First-principles data

Formula & Space group & Case & Functional & Remark & Result \\
\hline
Ir$_{2}$InO$_{6}$ & #162 & neutral native In interstitial (In$_\text{i}$), vs. pure elements, 27 atoms/cell & DFT (r2SCAN) & - & E$_{f}$ -1.1 eV \\
YSc$_{2}$Al$_{3}$N$_{6}$ & #164 & Sc-site Cd (CdSc), 1 of 8 replaced & revPBE0 & - & calculated maximum gap around the Fermi energy 1.066 eV; calculated HOMO-LUMO gap 0.000 eV \\
(11$\bar{2}$0)-oriented ZrTa$_{3}$Al$_{2}$C$_{2}$ surface & #156 & thickness t = 6.2 Å & DFT (r2SCAN) & - & electron work function 3.5 eV \\
Mn$_{2}$Zn$_{5}$ & #15 & - & HISS & not the ground state & electronic density of states near the Fermi level (within about 0.4 eV) 0.245 states/eV per atom; spin polarisation near the Fermi level -29.80 %; largest local magnetic moment (spin contribution) 4.307 μB \\